Computed values

fluorine-terminated m-HfO2(-111) with a F surface density of 18.3 nm⁻², reaction Hf* + 4 F* + 3 Hhfac(g) → Hf vacancy + HfF(hfac)3(g) + 3 HF(g) at a top Hf atom (originally bonded to 6 F; already out on the surface, 6.3 Å from its lattice site), in a rebuilt form of the surface, 1.31 nm² cell by rev-vdW-DF2//r2SCAN+rVV10 (remark: r2SCAN+rVV10 missed its lab check on which materials etch; the surface has many rebuilt forms, and lower ones may exist; the surface is metastable, as it has a lower form) -> ΔE_rxn per atom removed (overall reaction) 1.76 eV
β-ZrF4(100), reaction Zr* + 4 F* + 2 CH3COOH(g) → Zr vacancy + ZrF2(CH3COO)2(g) + 2 HF(g) at a top Zr atom (originally bonded to 6 F), 1.54 nm² cell by RPBE//r2SCAN+rVV10 (remark: r2SCAN+rVV10 missed its lab check on which materials etch) -> ΔE_rxn per atom removed (overall reaction) 1.34 eV